## SiGe in Cm, no. 8, neutral Ge-site vacancy (site 5 of 6), 36-atom host supercell
LAK results
calculated widest gap near the Fermi level: 0.400 eV
calculated gap between filled and empty levels: 0.000 eV
expt.: Si0.5Ge0.5 (alloy, amorphous): optical gap = 1.45 eV (film, hydrogenated a-Si,Ge:H, about 50 at.% Ge, glow discharge, Tauc plot)

## HfZr₂TiO₈ in I-42m, no. 121, neutral interstitial H, 24-atom host supercell
HSE06 results
calculated widest gap near the Fermi level: 3.533 eV
calculated gap between filled and empty levels: 0.977 eV
net spin moment of the cell: 0.999 μB
largest spin moment on one atom: 0.872 μB